Simulation summary

formula & space group & system & functional & remark & valence band maximum below the vacuum level [eV] \\
\hline
Al$_{5}$NAs$_{4}$ & Cm & (010) face, 3.8 Å film & PBEsol & - & 5.62 \\
Tl$_{2}$MnSnCl$_{6}$ & R-3 & (11-20) face, 7.4 Å film & HSE12 & not the ground state & 7.55 \\
Ca$_{2}$AlGeAs & P2$_{1}$/m & (010) face, 4.2 Å film & PBEsol & - & 3.43 \\
Na$_{2}$AgPO$_{4}$ & I-42m & (100) face, 7.2 Å film & r2SCAN & - & 4.26 \\
lead(II) zirconate & P2$_{1}$/c & (110) face, 8.7 Å film & PBEsol & - & 4.98 \\
B$_{2}$NP & Pmn2$_{1}$ & (100) face, 12.9 Å film & HISS & - & 5.64 \\
ThCu$_{2}$P$_{2}$ & P-3m1 & (11-20) face, 7.9 Å film & PBEsol & - & 3.68 \\
WSSe & - & sheet & PBEsol & - & 5.39 \\
RuPSe & P21/c & (010) surface, 11.8 Å film & MS1 & - & 4.80 \\
BeCdHgS$_{3}$ & P3m1 & (11-20) face, 7.8 Å film & PBEsol & - & 5.93 \\
FrAsSe$_{3}$ & P2$_{1}$ & (100) face, 4.9 Å film & PBEsol & - & 4.25 \\
InAl3Sb4 & R3m & (11-20) surface, 11.1 Å film & LDA & - & 4.84 \\
ZrSHBr & - & Vac$_{Br}$[0] in a sheet, 48-atom cell & HSE06 & doubtful & 6.39 \\
PtSSe & Pm & sheet, 1 layer & TM & - & 5.92 \\
CdSn3Se4 & R-3m & (10-10) surface, 6.0 Å film & HISS & - & 5.08 \\
InAlS2 & C2/m & (110) surface, 10.1 Å film & HSE06 & - & 5.02 \\
GaAl2P3 & C2221 & (110) surface, 15.5 Å film & mBEEF & - & 5.99 \\
wurtzite-stannite copper cadmium germanium selenide & - & (010) face, 13.7 Å film & r2SCAN+rVV10 & - & 5.14 \\
KNaGe2As2 & P3m1 & (11-20) surface, 7.6 Å film & LAK & - & 3.20 \\
ZrTi$_{2}$GeO$_{8}$ & Cmm2 & (010) face, 9.9 Å film & LDA & - & 7.37 \\
Ca$_{4}$AuAgN$_{2}$ & Amm2 & (010) face, 7.0 Å film & HSE06 & - & 3.20 \\
Hf2Zr2TiSe10 & Cm & sheet, 1 layer & r2SCAN & - & 5.76 \\
Cd$_{3}$Se$_{2}$Te & Cc & (010) face, 3.8 Å film & r2SCAN & - & 5.73 \\
SnGe$_{8}$C & R3m & (11-20) face, 7.9 Å film & HSE06 & - & 4.67 \\
ordered Cs$_{1.5}$Rb$_{1.5}$Bi & P3m1 & (11-20) face, 12.9 Å film & PBEsol & - & 2.30 \\
InGaSSe & - & sheet & HSE06 & doubtful & 6.57 \\
vacancy-ordered double perovskite cesium hexachlorotellurate(IV) & - & (111) face, 6.0 Å film & r2SCAN & - & 6.20 \\
SrCa$_{5}$Se$_{6}$ & C2/m & (010) face, 6.3 Å film & HISS & - & 4.76 \\
K$_{4}$ThO$_{4}$ & C2/m & (010) face, 7.5 Å film & PBEsol & - & 2.66 \\
In$_{2}$ZrSe$_{3}$ & P2$_{1}$/m & freestanding sheet, 2 layers & rVV10 & - & 4.11 \\
chalcopyrite ZnSnN2 & I-42d & (110) surface, 10.0 Å film & r2SCAN+SOC & - & 5.51 \\
plutonium(III) oxyfluoride & P4/nmm & (100) face, 3.9 Å film & r2SCAN & - & 2.46 \\